DFT results

Within r2SCAN, from the Fermi surface, InS₂ (R3m) is found to have an average Drude plasma frequency calculated with r2SCAN of 3.86 eV. PbSn₂As₂ (R-3m) was studied in r2SCAN, from the Fermi surface, where its average Drude plasma frequency calculated with r2SCAN equals 4.34 eV. CuS₂ (R3m) was studied in r2SCAN, from the Fermi surface, where its average Drude plasma frequency calculated with r2SCAN equals 3.98 eV. Ba2IrB (Cmcm) was studied in r2SCAN, from the Fermi surface, where its average Drude plasma frequency calculated with r2SCAN equals 3.47 eV.